DFT results

| formula | symmetry | system | method | CBM depth below vacuum [eV] |
|---|---|---|---|---|
| Sc2Ge2Te5 | Cm | (010) surface, 5.8 Å film | DFT-HSE06 | 3.42 |